- CdZr(BO$_3$)$_2$ (R$\bar{3}$): r²SCAN electron effective mass 0.86 electron masses